| crystal | symmetry | theory | colour CIELAB (L*) | colour CIELAB (a*) | colour CIELAB (b*) | colour CIELAB (C*) |
|---|---|---|---|---|---|---|
| monoclinic Sr<sub>4</sub>Mg<sub>3</sub>Pd<sub>2</sub> | C2/m, monoclinic | DFT-r2SCAN | 84 | -3 | 13 | 13 |